First-principles data

r2SCAN+rVV10 run on AlZrMoS5 (I-4m2) finished: density = 3.95 g/cm³, energy above competing phases = 21 meV/atom, cohesive energy = 5.23 eV/atom, states at Fermi level = 0.19 per eV per atom
r²SCAN run on Pt9Si (Pmma) finished: density = 19.31 g/cm³, energy above competing phases = 2 meV/atom, cohesive energy = 5.82 eV/atom, states at Fermi level = 1.25 per eV per atom
r²SCAN run on ScAlSiO5 (P-1) finished: density = 3.59 g/cm³, energy above competing phases = 49 meV/atom, cohesive energy = 6.66 eV/atom
r²SCAN run on Ti6CuGa (F4132) finished: density = 5.55 g/cm³, energy above competing phases = 14 meV/atom, cohesive energy = 4.56 eV/atom, states at Fermi level = 0.78 per eV per atom